With HSE06, we obtain for synchysite-(Ce) (CaCe(CO3)2F) a sizes of the largest moments within atomic spheres (Ce) of 0.95 μB.
With r²SCAN, we obtain for hexagonal TiCuZn (#189) a nearest neighbours (Cu–Zn) of 2.48 Å and a nearest neighbours (Ti–Cu) of 2.63 Å.
With r2SCAN shifted to the HSE06 gap, we obtain for Ba2CdUO6 (Fm-3m) a refractive index at long wavelengths of 2.01, an electronic permittivity of 4.04, a refractive index at 589 nm of 2.05, a Abbe number of 34, an onset of direct absorption at 1 per μm of 4.62 eV and a calculated onset above band gap of 0.95 eV.
Calculations on hexagonal LuMn6Ge6 (#191) with r²SCAN yield a states at the Fermi level of 0.24 per eV per atom.
With r2SCAN+rVV10, we obtain for orthorhombic C14H8Br2O2 (#18) a calculated band gap of 2.34 eV.
Calculations on hexagonal La3CoWO6S3 (#176) with r²SCAN yield a mean Bader charge (La) of 2.15 e, a mean Bader charge (Co) of 0.84 e, a mean Bader charge (W) of 3.05 e, a mean Bader charge (O) of -1.25 e and a mean Bader charge (S) of -0.95 e.
With r²SCAN, we obtain for La2NiGa4Sn2 (I4/mmm) a states at the Fermi level of 0.42 per eV per atom.
Calculations on rock-salt potassium bromide with r2SCAN + spin-orbit coupling yield a valence split off energy of 0.49 eV, a valence spin splitting of 0.00 meV, a valence spin splitting coefficient α of 0.00 eV Å, a conduction spin splitting of 0.00 meV and a conduction spin splitting coefficient α of 0.00 eV Å.
Calculations on triclinic LiCaP3O9 (#2) with r²SCAN yield a bulk modulus of 55 GPa.
With r²SCAN, we obtain for Zr4C2ON (P2/m) (remark: metallic, and in good metals electrons carry most of the heat) a bulk over shear modulus of 1.50, a longitudinal sound speed of 7.93 km/s, a transverse sound speed of 4.71 km/s, a mean sound speed of 5.22 km/s, a Debye temperature of 667 K and a minimum lattice thermal conductivity of 1.8 W/(m K).
Calculations on tetragonal CsTlPbF4 (#107) with r²SCAN yield an electrons per atom (filled shells, Pb 6s) of 1.8, a band centre from the valence band top (filled shells, Pb 6s) of -5.28 eV, an electrons per atom (filled shells, Pb 6p) of 0.8, a band centre from the valence band top (filled shells, Pb 6p) of -4.23 eV, an electrons per atom (filled shells, F 2p) of 5.7 and a band centre from the valence band top (filled shells, F 2p) of -3.33 eV.
With r2SCAN+rVV10, we obtain for triclinic C28H32Br2CuN8O2 (#2) an energy of formation of -0.13 eV per atom.
Calculations on tetragonal ZnGa3 (#123) with r²SCAN (remark: metallic, and in good metals electrons carry most of the heat) yield a bulk over shear modulus of 9.99, a longitudinal sound speed of 3.26 km/s, a transverse sound speed of 0.97 km/s, a mean sound speed of 1.10 km/s, a Debye temperature of 128 K and a minimum lattice thermal conductivity of 0.44 W/(m K).
With r²SCAN, we obtain for tetragonal Ba2Au3InGe4 (#115) an energy of formation of -0.53 eV per atom.
Calculations on orthorhombic La3YSb2 (#71) with r2SCAN+rVV10 yield a colour CIELAB (L*) of 68, a colour CIELAB (a*) of 0.00, a colour CIELAB (b*) of 0.00 and a colour CIELAB (C*) of 0.00.
Calculations on rhombohedral TaHS2 (#160) with r2SCAN+rVV10 yield a mean electron mass of 0.71 electron masses.
Calculations on rhombohedral CeTh4O10 (#166) with r²SCAN yield a mean Bader charge (Ce) of 2.40 e, a mean Bader charge (Th) of 2.77 e and a mean Bader charge (O) of -1.35 e.
Calculations on orthorhombic Ag3ClF2 (#59) with r2SCAN shifted to the HSE06 gap yield a refractive index at long wavelengths of 2.01, an electronic permittivity of 4.06, a refractive index at 589 nm of 2.09, a birefringence at long wavelengths of 0.029, a birefringence at 589 nm of 0.026 and an onset of direct absorption at 1 per μm of 3.36 eV.
With HSE06, we obtain for tetragonal Ac3Nb2N5S2 (#139) a calculated least direct gap of 0.92 eV, a calculated band gap with spin-orbit coupling of 0.67 eV and a calculated least direct gap with spin-orbit coupling of 0.81 eV.
Calculations on tetragonal TaNb2Sn (#123) with r²SCAN yield a resistivity times mean free path along worst axis of 17.6 ×10⁻¹⁶ Ω m².
Calculations on orthorhombic Mg5Pd6Al (#71) with r²SCAN yield an energy of formation of -0.76 eV per atom.
With HSE06, we obtain for Cs2ZrGe3O9 (P63/m) a calculated band gap of 5.65 eV.
Calculations on cubic magnesium chromite (#227) with r2SCAN+U yield a mean Bader basin volume (Mg) of 5.2 Å³, a mean Bader basin volume (Cr) of 7.6 Å³ and a mean Bader basin volume (O) of 13.0 Å³.
With r²SCAN, we obtain for monoclinic FeSbS (#14) a mean Bader charge (Fe) of 0.36 e, a mean Bader charge (Sb) of 0.38 e and a mean Bader charge (S) of -0.74 e.